Crystal; Symmetry; Theory; Result
trirutile-type Al₂TeO₆; -; DFT-r2SCAN; "high-frequency dielectric constant ε∞ 3.54; ionic dielectric constant ε_ion 6.16; RI 1.88; linear birefringence 0.071; below-bandgap Fresnel reflectance 0.094; electronic contribution to the polarizability 9.48 Å³ per formula unit"
MgMoTeO₆; P2₁2₁2, No. 18; r2SCAN+rVV10 and r2SCAN; "elastic tensor component C11 173 GPa; elastic tensor component C12 73.4 GPa; elastic tensor component C13 34.4 GPa; elastic tensor component C22 167 GPa; elastic tensor component C23 14.2 GPa; elastic tensor component C33 86.2 GPa"